HISS run on Si dangling bond (backed by three C) with added NH2 near the interface of nitrided SiO2 on the polar faces of 4H-SiC, 0.7 Å inside 4H-SiC at interface 1 with nitrided SiO2 (Si face, (0001)) (remark: one site in one model; a metastable level in HSE06; a lower structure may be missing; the passivant also bonds to other atoms; its rebonding leaves an atom further out short of a bond; its depth differs with its charge; the same calculation in HSE06 missed its lab check) finished: (+2/+1) charge transition level above the VBM of 4H-SiC = 2.00 eV